Calculated properties

formula & symmetry & method & remark & formation energy from the elements [eV/atom] \\
\hline
FeReMn$_2$B$_4$ & Pm, No. 6 & PET-OMat-S (machine-learned potential) & - & -0.39 \\
pyrite-type PtP2 & Pa-3 & DFT-PBEsol & - & -0.79 \\
Mg3HgTe4 & R3m & r2SCAN+rVV10 & doubtful: it includes the strain energy of another functional's geometry & -0.80 \\
BaScSe2F & P4/mmm & DFT (LDA) & doubtful: it includes the strain energy of another functional's geometry & -2.55 \\
AuRhHf$_2$ & P4/mmm, No. 123 & DFT-PBEsol & - & -0.63 \\
Pb$_3$SnS$_3$Se & Pmmm, No. 47 & DFT-r2SCAN & - & -0.61 \\
Cd$_2$La$_3$ & I4/mmm, No. 139 & MS0 & - & -0.30 \\
Ge$_2$Sb$_2$Se$_5$ & R3m, No. 160 & r2SCAN+rVV10 & - & -0.21 \\
AlIr$_2$ZrY & I$\bar{4}$m2, No. 119 & DFT-PBEsol & - & -0.80 \\
K$_2$GeCl$_6$ & I4/m, No. 87 & MACE-MPA-0 (machine-learned potential) & - & -1.49 \\
Bi$_2$CaLi$_4$ & R$\bar{3}$m, No. 166 & DFT-r2SCAN & - & -0.78 \\
Ga$_2$In$_2$YN$_5$ & Imm2, No. 44 & r2SCAN+D3(BJ)-ATM+SOC & doubtful: it includes the strain energy of another functional's geometry & -0.57 \\